r2SCAN shifted to the HSE06 gap gives AgW3O9F (Cc, #9) a 589 nm refractive index for polarization 42° off the c-axis of 2.28, an index of refraction at 589 nm along a principal axis tilted 17° from a of 2.48 and a refractive index along the b axis at 589 nm of 2.49.
DFT (r2SCAN) predicts that PaPt3 (P63/mmc) has a bare conduction-electron plasma energy Ep of 3.45 eV, a minimum Drude plasma frequency over polarization directions of 3.11 eV, a lowest plasmon excitation energy of 14.70 eV, a solar absorptance of an opaque sample of 50 %, a daylight transmittance of a 10 nm film of 25 % and a width of the hyperbolic region of 0.00 eV.
DFT (r2SCAN) predicts that ZrTiN (C2/m, #12) has a magnetic polarization J of 0.076 T and a spin polarization of the density of states at the Fermi level of -3 %.
r2SCAN + SOC predicts that yttrium metaphosphate (YP3O9) (C222_1, #20) has a spin splitting of the valence band of 1 meV and a CB spin splitting of 0.00 meV.
r2SCAN+rVV10 gives C12H13NO3RuSi (P-1) an average Bader volume of N of 12.5 Å³, an average Bader volume of H of 6.8 Å³, an average Bader volume of Ru of 15.1 Å³, an average Bader volume of Si of 4.5 Å³, an average Bader volume of C of 12.0 Å³ and an average Bader volume of O of 19.7 Å³.
r2SCAN+rVV10 predicts that Cs3Ca2At2Cl5 (I4/mmm, #139) has a cell volume per atom of 36.5 Å3/atom.
DFT (r2SCAN) predicts that SrAgF4 (I4/mcm) has a max. atomic-sphere spin moment ms of 0.58 Bohr magnetons and a stabilization energy of the best altermagnetic state over the best competing magnetic state of -3.5 meV per magnetic atom.
DFT (r2SCAN) predicts that Ca3Ni3Ge (Cmcm) has a maximum ρλ over the transport axes of 35.1 ×10⁻¹⁶ Ω m².
r2SCAN+rVV10 gives Li2PaSn3Se6 (C2/m, #12) a Pa 6d electron count per atom (filled states) of 2.5, a Pa 5f electron count per atom (filled states) of 1.9, a DOS-weighted average of E − E_VBM over occupied Pa 5f states of -0.97 eV, a Sn 5s electron count per atom (filled states) of 1.9, a DOS-weighted average of E − E_VBM over occupied Sn 5s states of -6.25 eV and a Sn 5p electron count per atom (filled states) of 1.6.
r2SCAN+rVV10 shifted to the HSE06 gap gives K2AgNpCl8 (P2/m, #10) a refractive index along the b axis at 589 nm of 1.22, an index of refraction at 589 nm along a principal axis tilted 31° from a of 1.80 and a 589 nm refractive index for polarization 35° off the c-axis of 1.99.
r2SCAN+rVV10 shifted to the HSE06 gap gives C15H19ClN2OS (P-1, #2) a long-wavelength refractive index of 1.75, a high-frequency dielectric constant of 3.07, a 589 nm refractive index of 1.80, a long-wavelength Δn of 0.165, a Δn at 589 nm of 0.186 and an Abbe number Vd of 22.
DFT (r2SCAN) gives Ca3Pt7Au2 (R-3m, #166) a Pt 5d electron count per atom (filled states) of 9.1, a mean energy of the filled platinum 5d states measured from the Fermi level of -3.24 eV, an Au 5d electron count per atom (filled states) of 9.7 and a mean energy of the filled gold 5d states measured from the Fermi level of -4.64 eV.
DFT (r2SCAN) predicts that Yb2P2O7 (C2/m, #12) has an effective mass of electrons at an angle of 16° to the crystallographic a axis of 0.62 m0, an electron effective mass along the b axis of 0.69 m0 and a me* at 16° from the ab-plane normal of 0.73 m0.
DFT (r2SCAN) predicts that TaMoNi6 (Pmm2, #25) has a Bader partial charge averaged over Ta sites of 1.37 e, a Bader partial charge averaged over Mo sites of 0.79 e and a Bader partial charge averaged over Ni sites of -0.36 e.
DFT (r2SCAN) predicts that the 121Sb Mössbauer spectrum of Ti8VSb2 (Immm) has a δ(Sb) relative to InSb of 2.76 mm/s, a Sb Mössbauer quadrupole coupling constant e²qQ of -2.26 mm/s, an EFG tensor eigenvalue Vzz for Sb of 5.16 ×10²¹ V/m² and an asymmetry parameter of the electric field gradient at Sb of 0.68.
hybrid DFT (HSE06) predicts that KSr3IrO6 (R-3c, #167) has a theoretical direct gap Eg^dir of 1.31 eV.